compound  system  method  remark  result
Ti_W substitutional defect at the (114) symmetric [1-10]-tilt grain boundary in C11b WSi2  1 solute atom per 0.82 nm²  RPBE  not checked against measurements  Rice-Wang change in the work of separation per solute atom (negative if embrittling) (solute at its most stable site on either fracture surface) -0.27 eV
Mo at the Σ5 (210)[001] symmetric tilt grain boundary in fcc Ir  one solute atom per 0.83 nm²  PBEsol  only its sign in r2SCAN was checked against measurements; the fracture surfaces are metastable  Rice-Wang change in the work of separation per solute atom (negative if embrittling) (solute at its most stable site on either fracture surface) -0.09 eV
Sn in hcp Ru at the symmetric tilt grain boundary with boundary plane (11-22) and rotation axis [1-100]  1 solute atom per 0.95 nm²  r2SCAN  only its sign was checked against measurements; the host has moments that may be an artifact  Rice-Wang change in the work of separation per solute atom (negative if embrittling) (solute at its most stable site on either fracture surface) -2.32 eV; change in the work of separation per area (solute at its most stable site on either fracture surface) -0.39 J/m²
S substituting for Ir at the metastable form of the coincidence interface of IrAl(110) with O-terminated α-quartz SiO2(0001)  one solute per 1.27 nm² of interface, lattice-matched at 10:6 surface cells with a 0° twist, mismatch strain of 1.4% and -0.6% taken up by SiO2  r2SCAN  this method missed its lab check; an idealized interface, with no sites tried inside the SiO2; the partner has distorted; the clean interface may be only metastable; the host has moments that may be an artifact; the fracture surfaces are metastable; a lower, rearranged form isn't counted; the conductor would break within itself first; the bare oxygen-rich face may have a lower form  Rice-Wang change in the work of separation per solute atom (negative if embrittling) (solute on the IrAl fracture surface) -1.08 eV; change in the work of separation per area (solute on the IrAl fracture surface) -0.14 J/m²